According to r2SCAN+D4, a Lu2Cu2O2(OH)SeS(0001) slab (R-3m, #166) has a workfunction of 1.60 eV.
According to r2SCAN, the (103) surface plane of Pd-Pt-Pb compound PdPt3Pb4 (P2_1/m, #11) has a workfunction of 4.19 eV.
According to PBEsol, a NiAs-type NiSb(10-10) slab (non-spin-polarized) has a workfunction of 4.60 eV.
At the r2SCAN level, the (11-21) surface of Ti2Fe3Zn (P-3m1) shows a workfunction of 3.86 eV.
At the r2SCAN level, the (211) surface plane of erbium nickel phosphide ErNi4P2 (P4_2/mnm, #136) (non-spin-polarized) shows a workfunction of 4.26 eV.
According to r2SCAN, the (110) surface plane of Y-Zn compound Y2Zn (Pnma, #62) has a workfunction of 3.15 eV.
According to r2SCAN, the (110) surface of La3Si2O (C2/c) has a workfunction of 1.90 eV.
According to r2SCAN, the (110) surface plane of Li-Pd-Al compound LiPd2Al (Fm-3m, #225) has a workfunction of 4.17 eV.
According to r2SCAN, the (031) surface plane of Li-Pt-Cu compound LiPt5Cu3 (Pmmm, #47) has a workfunction of 5.07 eV.
According to r2SCAN, the (001) surface plane of Ti-V-Mn-Ru compound TiV4MnRu2 (P4/mmm, #123) has a workfunction of 2.89 eV.
At the r2SCAN level, a Sc2SbS(013) slab (Pnma, #62) shows a workfunction of 3.82 eV.
According to r2SCAN, the (01-12) surface plane of Zn-Al compound ZnAl4 (R-3m, #166) has a workfunction of 4.15 eV.
According to r2SCAN, the (10-14) surface plane of holmium scandium hafnium boride Ho2ScHfB8 (P6/mmm, #191) has a workfunction of 3.56 eV.
At the r2SCAN level, the (0001) surface of Gd2C (P-3m1) shows a workfunction of 3.47 eV.
At the LDA level, the (10-11) surface of Zr2W3Re (R-3m) shows a workfunction of 3.37 eV.
At the r2SCAN+rVV10 level, the (0001) surface plane of Mg-In-Bi compound Mg32InBi26 (P-31m, #162) shows a workfunction of 4.27 eV.